Calculated properties

According to r2SCAN+U, InCr(BF₄)F₂ (P1, #1) has an isochoric specific heat at 298 K of 0.595 J/(g K). According to r²SCAN, SrBiVO₅ (P-1, #2) (T/K = 600) has a cubic forces at classical thermal displacements percent of harmonic of 21, a four phonon percent of heat carrying phonons scattering of 20 and a tunnelling percent of conductivity of 29. At the r²SCAN level, Ba2La4CuPtO10 (Cmmm) (at 600 K) shows a frequency below which heat is carried (50%) of 56 cm-1 and a frequency below which heat is carried (90%) of 393 cm-1. According to r²SCAN, Ba₂WO₃F₄ (Cc, #9) has a mean phonon frequency (Ba) of 97 cm-1, a mean phonon frequency (W) of 202 cm-1, a mean phonon frequency (O) of 473 cm-1 and a mean phonon frequency (F) of 239 cm-1.